Computed values

At the scalar-relativistic LDA level, an isolated pair of neutral N and Zn atoms (lowest electronic state found, relative to the separate atoms) (remark: not checked against measurements) shows an interaction energy (0.9 Å apart) of 45.87 eV, an interaction energy (1 Å apart) of 27.81 eV, an interaction energy (1.1 Å apart) of 16.19 eV, an interaction energy (1.2 Å apart) of 8.916 eV, an interaction energy (1.3 Å apart) of 4.480 eV and an interaction energy (1.4 Å apart) of 1.873 eV.
At the scalar-relativistic CCSD(T) level, an isolated pair of neutral Be and O atoms (lowest electronic state found, relative to the separate atoms) (remark: not checked against measurements) shows an interaction energy (0.9 Å apart) of 7.211 eV, an interaction energy (1 Å apart) of 0.978 eV, an interaction energy (1.1 Å apart) of -2.325 eV and an interaction energy (1.2 Å apart) of -3.878 eV.
According to scalar-relativistic CCSD(T), an isolated system of one neutral carbon atom and one neutral iron atom (lowest electronic state found, relative to the separate atoms) (remark: not checked against measurements) has an interaction energy (0.35 Å apart) of 897.9 eV, an interaction energy (0.4 Å apart) of 643.0 eV, an interaction energy (0.45 Å apart) of 468.5 eV, an interaction energy (0.5 Å apart) of 341.4 eV, an interaction energy (0.6 Å apart) of 180.6 eV and an interaction energy (0.7 Å apart) of 95.09 eV.
According to scalar-relativistic r2SCAN, an isolated system of one neutral chlorine atom and one neutral molybdenum atom (lowest electronic state found, relative to the separate atoms) (remark: not checked against measurements) has an interaction energy (0.25 Å apart) of 7759.5 eV, an interaction energy (0.3 Å apart) of 5108.0 eV, an interaction energy (0.35 Å apart) of 3561.6 eV, an interaction energy (0.4 Å apart) of 2510.8 eV, an interaction energy (0.45 Å apart) of 1786.6 eV and an interaction energy (0.5 Å apart) of 1308.4 eV.